Calculated properties

compound; symmetry; theory; calculated band gap [eV]
Rb3La2NpTe6; C2/m; r2SCAN+rVV10; 1.24
orthorhombic chromium ditelluride (CrTe2); Cmce, no. 64; hybrid DFT (HSE06); 0.00
Sr2Ni(SeO3)3; P-1; hybrid DFT (HSE06); 4.66
orthorhombic Rb2Zn3Se4; Ibam, no. 72; hybrid DFT (HSE06); 3.20
tetragonal Fr3Mg2F7; I4/mmm, no. 139; hybrid DFT (HSE06); 7.48
triclinic C8H24N4O20P4; P-1, no. 2; hybrid DFT (HSE06); 7.01
smithsonite (zinc carbonate); -; hybrid DFT (HSE06); 5.83
rhombohedral Na2Hf(BO3)2; R-3, no. 148; hybrid DFT (HSE06); 6.64
Ba2(NO3)(OH)3; P-62m; hybrid DFT (HSE06); 4.57
tetragonal VCr2Mn; I4/mmm, no. 139; DFT (r2SCAN); 0.00
Co2MnS4; Imma; hybrid DFT (HSE06); 0.00
trigonal CsK2Bi2Br9; P321, no. 150; hybrid DFT (HSE06); 3.13
orthorhombic TiTaMo6; Amm2, no. 38; DFT (r2SCAN); 0.00
monoclinic C7H8N2O; P21, no. 4; hybrid DFT (HSE06); 4.62
orthorhombic NiPd4Al; Cmmm, no. 65; DFT (r2SCAN); 0.00
Y5Ag4Au; P4/mmm; DFT (r2SCAN); 0.00
CuInZrS3; P21/m; hybrid DFT (HSE06); 1.04
orthorhombic Ba2Nb2TeO10; Pbca, no. 61; hybrid DFT (HSE06); 4.96
orthorhombic La3Cu9In2; Immm, no. 71; DFT (r2SCAN); 0.00
CuGaZrSe3; Cmcm; hybrid DFT (HSE06); 0.93
rhombohedral PbPa2O7; R-3m, no. 166; hybrid DFT (HSE06); 1.87
monoclinic PHSF2; P21/c, no. 14; hybrid DFT (HSE06); 5.62
tetragonal Sr2Pt4Zn3Al; P-4m2, no. 115; DFT (r2SCAN); 0.00
monoclinic RbCuICl6; C2, no. 5; hybrid DFT (HSE06); 2.75